Simulation summary

| Crystal | Space group | Theory | ε∞ (HSE06) | observed |
|---|---|---|---|---|
| 1T-HfS2 | P-3m1 | HSE06, on the structure from r²SCAN+rVV10 | 6.87 | electronic permittivity = 6.2 (CdI2 type, in the basal plane, 298 K, infrared reflectance) |
| CuGdO3 | Pbcm | HSE06, on the structure from r²SCAN | 5.37 | - |
| PoO2 | Pbca | HSE06, on the structure from r²SCAN | 5.88 | - |
| RbErBeCl6 | P3 | HSE06, on the structure from r²SCAN+rVV10 | 2.51 | - |
| ThGe4S6 | P-1 | HSE06, on the structure from r²SCAN+rVV10 | 7.78 | - |
| NaAsP2O7 | P1 | HSE06, on the structure from r²SCAN | 2.88 | - |
| NbHfONS2 | P21 | HSE06, on the structure from r²SCAN+rVV10 | 8.73 | - |
| PtLiSbS3 | P212121 | HSE06, on the structure from r²SCAN+rVV10 | 8.82 | - |
| 3R-MoSe2 | - | HSE06, on the structure from r²SCAN+rVV10 | 12.64 | MoSe2 (2H, P63/mmc): electronic permittivity = 17.1 (in the basal plane, infrared reflectivity) |
| Au3GdO6 | P-3 | HSE06, on the structure from PBE0 | 5.46 | - |